DFT results

GAM gives Cu$_{2}$ZnGeSeS$_{2}$Te (No. 8) an E$_{form}$ of -0.22 eV/atom. GAM gives Ti2V2Pt (I4/mmm) an E$_{form}$ of -0.35 eV/atom. HSE06 predicts that Cs$_{2}$TeS$_{2}$ (No. 36) has an E$_{form}$ of -0.92 eV/atom. HSE06 gives paramelaconite (Cu$_{4}$O$_{3}$) an E$_{form}$ of -0.62 eV/atom. r2SCAN predicts that CuGaGe$_{2}$O$_{6}$ (No. 146) has an E$_{form}$ of -1.56 eV/atom. PET-OMat-S (machine-learned potential) predicts that CdZn$_{4}$S$_{4}$Se (No. 44) has an E$_{form}$ of -0.75 eV/atom. SevenNet-l3i5 (machine-learned potential) gives ScZrRu$_{2}$ (No. 225) an E$_{form}$ of -0.67 eV/atom. rMS-RPBEl predicts that KBaSeI (No. 123) has an E$_{form}$ of -1.71 eV/atom. r²SCAN+D3(BJ)-ATM predicts that Rb$_{3}$Tl$_{2}$InO$_{6}$ (No. 12) has an E$_{form}$ of -1.37 eV/atom. RPA@r²SCAN predicts that KRhSe$_{2}$ (No. 160) has an E$_{form}$ of -0.84 eV/atom. MACE-MPA-0 (machine-learned potential) predicts that chalcopyrite zinc tin arsenide (No. 122) has an E$_{form}$ of -0.20 eV/atom. In experiments on ZnSnAs2 (I-42d), the formation enthalpy is -58.6 kJ/mol. LDA gives In$_{5}$Al$_{2}$Sb$_{3}$As$_{4}$ (No. 160) (remark: doubtful: it includes the strain energy of another functional's geometry) an E$_{form}$ of -0.17 eV/atom. LAK predicts that ordered Ba$_{0.5}$Ca$_{0.5}$Au (No. 123) has an E$_{form}$ of -0.84 eV/atom. MS-B86bl gives HfMo$_{2}$N$_{2}$ (No. 71) an E$_{form}$ of -0.53 eV/atom. r²SCAN+rVV10 predicts that BaIrNiAg (R3m) has an E$_{form}$ of 0.06 eV/atom. r²SCAN+D3(BJ) gives K₂ThI₆ (P3̄1m) an E$_{form}$ of -1.80 eV/atom. PET-OMAD-S (machine-learned potential) gives Cu$_{4}$ZrTe$_{4}$ (No. 121) an E$_{form}$ of -0.27 eV/atom. r2SCAN gives Zr$_{2}$Pt$_{2}$S$_{2}$Te$_{5}$Se (No. 8) (remark: doubtful: it includes the strain energy of another functional's geometry) an E$_{form}$ of -0.76 eV/atom. rSCAN gives Mg$_{2}$GeSe$_{4}$ (No. 227) an E$_{form}$ of -0.87 eV/atom. SG4 gives CaYCu$_{2}$Ge$_{2}$ (No. 164) an E$_{form}$ of -0.61 eV/atom. HSE06 gives AgCuGa$_{2}$ (No. 25) (remark: doubtful: it includes the strain energy of another functional's geometry) an E$_{form}$ of 0.01 eV/atom. r2SCAN predicts that Sn3S2Se4 (P-3m1) (remark: doubtful: it includes the strain energy of another functional's geometry) has an E$_{form}$ of -0.44 eV/atom. HSE06 predicts that Ti3VC2Ge2 (P3m1) has an E$_{form}$ of -0.84 eV/atom. PBEsol predicts that CoGe2I6 (C2/m) (remark: doubtful: it includes the strain energy of another functional's geometry) has an E$_{form}$ of -0.41 eV/atom.